Computed values

[r²SCAN+rVV10] BiLa4Se2Si [P2/m, monoclinic]: theoretical bandgap = 0.00 eV